Computed values

According to HSE06, MnFeNi4GaSi in P4mm (2 + 2 superlattice) has a D(E) averaged from about 0.4 eV below to about 0.4 eV above E_F of 0.184 states/eV per atom, a spin polarization ratio near the Fermi energy of 28.53 % and a maximum spin magnetic moment on a single atom of 3.897 Bohr magnetons. According to SevenNet-l3i5 (machine-learned potential), ordered PtIn0.5Ga0.5Si in #115 ((1+1) SL) has a ΔE_f of -0.49 eV/atom.